According to r²SCAN+rVV10, C₁₀H₇Br₂NO₃S (space group P1̄, No. 2) has a mean Bader charge on carbon atoms of 0.40 e, a mean Bader charge on hydrogen atoms of 0.03 e, a mean Bader charge on oxygen atoms of -1.19 e, a mean Bader charge on nitrogen atoms of -1.21 e, a mean Bader charge on sulfur atoms of 0.40 e and a mean Bader charge on bromine atoms of 0.10 e. At the r²SCAN+U level, IrPuCsO₆ (space group C2/m, No. 12) shows a calculated band gap with SOC of 0.00 eV. At the DFT (r2SCAN) level, Al₅InCa₄Sr (space group P6̄m2, No. 187) shows an ε″ (interband, 3 eV) of 11 and an ε″ (interband, 5 eV) of 4.3. At the DFT (r2SCAN) level, InCuPr (space group P6̄2m, No. 189) shows a reflectivity at 450 nm of 48 %, a reflectivity at 550 nm of 54 %, a reflectivity at 633 nm of 52 % and a reflectivity at 650 nm of 51 %.